Simulation summary

Crystal  Space group  Case  Functional  Result
orthorhombic Ni$_3$La$_4$O$_{10}$(001)  Cmce  top layer a half-occupied layer of O, then O  r2SCAN meta-GGA  Ni magnetic moment (topmost sites, within atomic spheres) 1.13 μB
SrMnF4  I41/a  (001) surface, ending in 2 F over SrMn  r2SCAN+U  Mn magnetic moment (topmost sites, within atomic spheres) 4.08 μB
NpI3  Cmcm  (001) surface, ending in I over NpI, I and I  r2SCAN+rVV10  Np magnetic moment (topmost sites, within atomic spheres) 3.87 μB
BiGdO$_4$(010)  C2/c  top layer 2 O, then Gd  r2SCAN meta-GGA  Gd magnetic moment (topmost sites, within atomic spheres) 6.84 μB